Compound	Symmetry	Theory	Result
PbGe5	Imm2	r²SCAN	density of electronic states g(E) within roughly 0.2 eV on either side of the Fermi level 0.052 states/eV per atom
Zn2HgSTe2	Imm2	HSE06	calculated electronic band gap 1.08 eV